orthorhombic La3Ag4Zn4 (space group Immm) by r²SCAN → reflectance (450 nm) 58 %, reflectance (550 nm) 64 %, reflectance (633 nm) 66 %, reflectance (650 nm) 67 %
ZrRuAs (space group Pnma) by r²SCAN → reflectance (450 nm) 46 %, reflectance (550 nm) 50 %, reflectance (633 nm) 54 %, reflectance (650 nm) 55 %
orthorhombic Ti2Pd3Pt (space group Cmmm) by r²SCAN → reflectance (450 nm) 56 %, reflectance (550 nm) 56 %, reflectance (633 nm) 55 %, reflectance (650 nm) 55 %
orthorhombic Zr2Rh5Ge (space group Pbam) by r²SCAN → reflectance (450 nm) 55 %, reflectance (550 nm) 54 %, reflectance (633 nm) 55 %, reflectance (650 nm) 55 %